formula, case, theory, remark, result
α-cristobalite SiO2(101) surface with 4.9 single silanol groups/nm², "reaction O-P(NMe2)2* + H2O → O-P(NMe2)(OH)* + HNMe2 (co-reactant's ligand exchange; following O-H* + P(NMe2)3 → O-P(NMe2)2* + HNMe2; the grafted P is bonded to one O of the surface), 1.63 nm² surface cell", rev-vdW-DF2//r²SCAN+rVV10, not checked against measurements, "adsorption energy before reaction (negative if bound) -0.76 eV; reaction energy (from the separated reactants to the separated products) -0.03 eV; reaction energy (from the separated reactants to the adsorbed products, before desorption) -0.79 eV; desorption energy of the gaseous product 0.76 eV"
Ge(110) with a monolayer of H (one on each outermost Ge atom), "etch step (*Ge)(*GeH)2GeBr + HBr(g) → (*Ge)(*GeH)GeBr2 + *GeH2 (HBr breaking the Ge-Ge chain bond), 1.36 nm² supercell", rev-vdW-DF2//r²SCAN+rVV10, not checked against measurements, adsorption energy before reaction (negative if bound) -0.26 eV; reaction energy (from the separated reactants to the product) 1.02 eV
(0001) surface of β-Si3N4 covered by 6.0 NH2 and 6.0 NH per nm², "reaction N-H* + VOCl3 → N-VOCl2* + HCl (first ligand exchange), surface cell area 1.50 nm²", RPBE//r²SCAN+rVV10, not checked against measurements, "adsorption energy before reaction (negative if bound) 0.13 eV; reaction energy (from the separated reactants to the separated products) 0.13 eV; reaction energy (from the separated reactants to the adsorbed products, before desorption) 0.41 eV; desorption energy of the gaseous product -0.28 eV"